{"compound": "VAs2", "space_group": "C2/m", "method": "r2SCAN", "Pugh's ratio B/G": 1.27, "longitudinal speed of sound [km/s]": 6.18, "S-wave velocity VS [km/s]": 3.83, "average acoustic velocity [km/s]": 4.22, "Debye temperature θD [K]": 499, "κph,min [W/m·K]": 1.2}
{"compound": "Ag1 Cs2 I6 Pm1", "space_group": "P-3m1", "method": "r²SCAN+rVV10 shifted to the HSE06 gap", "ordinary-ray index of refraction at a wavelength of 589 nm": 2.12, "refractive index along the c axis at 589 nm": 2.10}
{"compound": "Ca8 Rh1", "space_group": "Fm-3m", "method": "r2SCAN", "ΔHf [eV atom⁻¹]": -0.1}
{"compound": "Ba2 In1 La1 Te4", "space_group": "P2/m", "method": "r²SCAN+rVV10 shifted to the HSE06 gap", "refractive index at 589 nm in a direction 4° from the a axis": 3.07, "real part of the refractive index for E ∥ b at 589 nm": 3.18, "refractive index at 589 nm for light polarized nearly perpendicular to the ab plane": 3.29}
{"compound": "Cs1 F2 Fe9 Na1 O24 P6", "space_group": "P-1", "method": "r²SCAN+U", "CBM effective mass [m_0]": 9.50}
{"compound": "Ba3 N6 Pu1 Th2", "space_group": "C2/m", "method": "HSE06", "computed band gap [eV]": 0.8}
{"compound": "Br6 Li1 Na1 Pb2", "space_group": "R3", "method": "r²SCAN+rVV10", "energy separation between the two highest valence bands [eV]": 0.25}
{"compound": "Sr6IrPt", "space_group": "Amm2", "method": "r²SCAN+rVV10", "avg. Bader vol. (Sr) [Å^3]": 31.6, "avg. Bader vol. (Ir) [Å^3]": 52.4, "avg. Bader vol. (Pt) [Å^3]": 50.9}
{"compound": "Ba1 Cu1 In4", "space_group": "Pmma", "method": "r2SCAN", "avg. Bader vol. (Ba) [Å^3]": 30.1, "avg. Bader vol. (Cu) [Å^3]": 17.6, "avg. Bader vol. (In) [Å^3]": 28.0}
{"compound": "Ba2SrRe2N6", "space_group": "C2/m", "method": "r2SCAN", "Vzz(Ba) [×10²¹ V/m²]": 7.27, "EFG asymmetry (Ba)": 0.46, "Ba NQCC (absolute value) [MHz]": 41.5, "Ba NQR frequency ν_NQR (highest line) [MHz]": 21.5, "Vzz(Sr) [×10²¹ V/m²]": -6.80, "EFG asymmetry (Sr)": 0.12}
{"compound": "calcium zinc oxysulfide (CaZnOS)", "space_group": "Pnma", "method": "r2SCAN", "avg. Bader vol. (Ca) [Å^3]": 12.9, "avg. Bader vol. (Zn) [Å^3]": 12.2, "avg. Bader vol. (O) [Å^3]": 15.8, "avg. Bader vol. (S) [Å^3]": 29.5}
{"compound": "B2 Bi1 H1 O5", "space_group": "P3_1", "method": "r²SCAN+SOC", "spin splitting of the valence band [meV]": 0.00, "conduction-band spin splitting [meV]": 430}
{"compound": "Ce6CoBr10", "space_group": "P-1", "method": "r²SCAN+rVV10", "E_coh [eV atom⁻¹]": 4.45, "crystallographic density Dx [g/cc]": 4.99}
{"compound": "Ba2 Er1 O6 Ru1", "space_group": "Fm-3m", "method": "HSE06", "remark": "4f levels left out", "computed smallest direct gap [eV]": 2.35}
{"compound": "Au1 Ba4", "space_group": "Cm", "method": "r2SCAN", "total magnetic moment per atom [μB/atom]": 0.1}
{"compound": "Ce1 H7 Mg2", "space_group": "P4_12_12", "method": "r2SCAN", "hole eff. mass (ab plane) [m_0]": 23, "hole effective mass along [001] [m_0]": 18}
{"compound": "Ag3 Ga2 Sc2", "space_group": "Cmmm", "method": "r2SCAN", "R(450 nm) [%]": 54, "R(550 nm) [%]": 57, "R(633 nm) [%]": 55, "R(650 nm) [%]": 55}
{"compound": "Al2 Ir2 Mn2 Ta1 V1", "space_group": "P-4m2", "method": "r2SCAN", "intraband plasma frequency [eV]": 0.55, "Fermi-surface rms average of vF [×10⁵ m/s]": 1.95, "bulk resistivity × electron mean free path [×10⁻¹⁶ Ω m²]": 342, "lowest free-carrier plasma energy [eV]": 0.54, "ħω_p (max) [eV]": 0.58, "resistivity scaling figure of merit ρλ for the best axis [×10⁻¹⁶ Ω m²]": 321}
{"compound": "Ba1 In2 Mg1 Sn1", "space_group": "Imm2", "method": "r2SCAN", "average interband ε₂ between 800 and 2500 nm": 27}
{"compound": "Sm1 Zn3", "space_group": "Pnma", "method": "r2SCAN", "width of the photon-energy range with hyperbolic dispersion [eV]": 0.00, "average interband ε₂ between 800 and 2500 nm": 39}
{"compound": "Ag1 Rb1 Se2 Zn1", "space_group": "Cmme", "method": "r²SCAN+rVV10", "shortest Ag–Se bond length [Å]": 2.48, "shortest Zn–Se bond length [Å]": 2.49, "shortest Rb–Se bond length [Å]": 3.56}
{"compound": "Ge4 Pt3 Ru1 Y2", "space_group": "P-4m2", "method": "r2SCAN", "ε2^inter(3 eV)": 12, "ε2^inter(5 eV)": 8.1}
{"compound": "YIr2PdB", "space_group": "P4/mmm", "method": "r2SCAN", "stiffness matrix element C11 [GPa]": 385, "stiffness matrix element C12 [GPa]": 155, "stiffness matrix element C13 [GPa]": 113, "stiffness matrix element C33 [GPa]": 333, "stiffness matrix element C44 [GPa]": 46.4, "stiffness matrix element C66 [GPa]": 104}
{"compound": "Cu3 Hf3 Ni2", "space_group": "P-62m", "method": "r2SCAN", "ε2^inter(3 eV)": 16, "ε2^inter(5 eV)": 8.4}
{"compound": "Al1 La6 Ni2", "space_group": "Immm", "method": "r2SCAN", "ε2^inter(3 eV)": 12, "ε2^inter(5 eV)": 5.1}
{"compound": "EuCo9Si2", "space_group": "I41/amd", "method": "r2SCAN", "μ_Eu [Bohr magnetons]": -6.72, "μ_Si [Bohr magnetons]": -0.08}
{"compound": "rhombohedral chromium sesquiselenide", "space_group": "R-3", "method": "r2SCAN", "stiffness matrix element C11 [GPa]": 126, "stiffness matrix element C12 [GPa]": 34.3, "stiffness matrix element C13 [GPa]": 37.1, "stiffness matrix element C33 [GPa]": 95.4, "stiffness matrix element C44 [GPa]": 44.7, "stiffness matrix element C14 [GPa]": -0.8}
{"compound": "ZrV3C", "space_group": "Pnma", "method": "r2SCAN", "ΔHf [eV atom⁻¹]": -0.3}
{"compound": "Ag2 Ba1 F8 Zn1", "space_group": "P-1", "method": "HSE06", "magnitude of the largest Ag magnetic moment within atomic spheres [Bohr magnetons]": 0.61}
{"compound": "Hf3ZrCu2", "space_group": "P4mm", "method": "r2SCAN", "R(450 nm) [%]": 57, "R(550 nm) [%]": 52, "R(633 nm) [%]": 53, "R(650 nm) [%]": 54}
{"compound": "BaSnV2O8", "space_group": "P-3", "method": "HSE06", "computed smallest direct gap [eV]": 5.07, "computed fundamental gap including spin–orbit effects [eV]": 4.95, "computed smallest direct gap including spin–orbit coupling (SOC) [eV]": 5.07}
{"compound": "Mo1 Nb1 Ti3", "space_group": "C2/m", "method": "r2SCAN", "Ti 3d contribution to N(EF) in states per eV per Ti atom": 1.13, "Nb 4d contribution to N(EF) in states per eV per Nb atom": 0.83, "Mo 4d contribution to N(EF) in states per eV per Mo atom": 0.61}